DFT results

Calculations on Alᵢ⁰ in Sc₂GaAlO₆ (scandium gallium aluminum oxide) (#146) (calculated in a cell of 40 atoms) with DFT (PBE) yield a net spin magnetic moment per cell of 1 Bohr magnetons and a largest on-site spin moment of 0.259 Bohr magnetons.
With DFT (PBE), we obtain for Cd₂SiGeAs₄ (#82) a formation energy of -0.12 eV atom⁻¹.
With GFN1-xTB (tight binding), we obtain for Al₄As₃Sb (#8) a V/N of 22.5 Å³ per atom.
With BLYP, we obtain for the (110) surface of L10 FePd (P4/mmm) (7.6 Å film) a density of states within about 0.2 eV of the Fermi energy of 0.962 states/eV per atom, a degree of spin polarisation around EF of -69.43 % and a largest on-site spin moment of 3.149 Bohr magnetons.
Calculations on the (100) surface of Te2Se (C2) (14.4 Å film) with HSE03 yield an E_vac − E_CBM of 4.11 eV.
With PET-OMat-S (machine-learned potential), we obtain for the (010) surface of Zr-Pt-Ni compound Zr₂PtNi (#38) (film thickness 8.4 Å) a surface formation energy of 1.64 J m⁻².
With r2SCAN meta-GGA, we obtain for Ge(As) (site 2 of 5) in In₇P₂As₅ (#160) (20% Ge doping) (remark: doubtful) a net spin magnetic moment per cell of 0.157 Bohr magnetons and a largest on-site spin moment of 0.048 Bohr magnetons.
With PBE0+D3(BJ), we obtain for Ga₃InSeS₃ (#156) a computed width of the largest electronic gap close to EF of 2.725 eV and a computed energy gap between occupied and unoccupied states of 2.725 eV.
With DFT-LDA, we obtain for a two-dimensional (2D) nanosheet of 1T-SnSSe (3 layers thick) (remark: doubtful) an E_vac − E_CBM of 5.87 eV.
With SevenNet-l3i5 (machine-learned potential), we obtain for a two-dimensional (2D) nanosheet of Hf₂S₂TeSe (remark: doubtful: the cell and its end members may not have kept one structure) a mixing energy relative to isostructural HfSTe and HfSSe sheets of -6.485 meV/atom.
With r²SCAN+D3(BJ), we obtain for P(Se) (next to 1 Sn and 2 Ti) in TiSnSe₄ (titanium tin selenide) (#10) (1 of 16 replaced) an a-axis lattice constant of 5.765 angstrom, a b-axis lattice constant of 3.705 angstrom, a c lattice constant of 6.724 angstrom, an average distance from the impurity site to the 3 nearest atoms of 2.512 angstrom and a ΔV/V (per-atom volumes) of -1.192 %.
With DFT (PBE), we obtain for the (001) surface of C49 TiSi2 (Cmcm) (8.8 Å film) a density of states within about 0.2 eV of the Fermi energy of 0.341 states/eV per atom.
Calculations on Sn(Mo) (next to 2 Mo, 2 S, 3 Se and 1 Te) in a sheet of Mo₂Se₂TeS (1 of 12 replaced) with SevenNet-l3i5 (machine-learned potential) yield a substitutional energy of 0.92 eV.
With DFT (PBEsol), we obtain for Si(Al) in Ru-Cu-Al compound RuCuAl₂ (#123) (1 of 16 replaced) a density of states within about 0.4 eV of the Fermi energy of 0.394 states/eV per atom.
With DFT (PBE), we obtain for V(O)⁰ in NiO (nickel oxide) (#166) (28-atom supercell, Ni-rich conditions) a ΔEf of 1.12 eV.
With PET-OMat-S (machine-learned potential), we obtain for NbTaLiNaS₆ (#146) (remark: doubtful: the cell is unstable against strain in DFT) a C11 of 79.82 GPa, a C12 of 35.74 GPa, a C13 of 28.06 GPa, a C33 of 67.96 GPa and a C44 of 0.81 GPa.